When As_{S} (next to 4 Mg) in Cd₃Mg₃S₂Se₄ [No. 156] (substituted fraction x = 1/8) is calculated with GAM (remark: doubtful: it includes the strain energy of another functional's geometry), the substitutional energy is 3.1 eV.